First-principles data

Nb5Se4 (I4/m), +0.75% shear strain between [001] and [100]
functional: DFT-HSE06
electronic density of states near the Fermi level (within about 0.2 eV): 0.402 states/eV per atom

YInS2 (R-3m)
functional: SCAN+rVV10
hole eff. mass (directional harmonic avg.): 0.310 m0

CrMnCo4Al2 (P4/mmm)
functional: SevenNet-l3i5 (machine-learned potential)
average volume per atom: 11.6 Å³/atom

Sr2AuO2I (R-3m), using the Ba2AuO2I cell parameters
functional: MACE-MPA-0 (machine-learned potential)
G_VRH: 8.74 GPa
VRH Young's modulus: 22.91 GPa
second-order elastic constant C11: 38.65 GPa
second-order elastic constant C12: 12.10 GPa
second-order elastic constant C13: 8.15 GPa
second-order elastic constant C33: 47.37 GPa